Simulation summary

trigonal In₄Ga₄Se₇Te (P3m1)
functional: HSE06+D3(BJ)
computed direct gap Eg,dir: 0.910 eV

monoclinic Tl₂Te₅ (C2/m)
functional: r2SCAN+rVV10
remark: doubtful: it includes the strain energy of another functional's geometry
formation enthalpy: -0.15 eV/atom

Ca3HgO (Pm-3m)
functional: DFT (LDA)
formation enthalpy: -1.58 eV/atom

rhombohedral Mg₂SrUO₆ (R3̄)
functional: DFT-PBEsol
computed bandgap: 2.31 eV

tetragonal ErLa₂O₄Cl (P4/mmm)
functional: DFT-PBEsol
remark: not the ground state; doubtful: the run may have ended in a false, metastable or unconverged electronic or spin state
c-axis lattice parameter: 9.031 Å

rhombohedral KClF₆ (R3̄m), (112̄0)-plane biaxial strain: +0.8%
functional: DFT-r2SCAN
strain-induced change in total energy: -0.185 meV atom⁻¹
average in-plane stress (σxx + σyy)/2 (tensile > 0): 0.336 GPa

rhombohedral CB₄Cl₆O (R3m)
functional: r2SCAN+D3(BJ)
remark: doubtful: the result may have an error that comes from the set-up or the analysis
average electron effective mass: 2.29 m_e

monoclinic Zr₂Nb₂C₃ (C2/m)
functional: DFT-HSE06
D(E) averaged from about 0.2 eV below to about 0.2 eV above EF: 0.249 states/eV per atom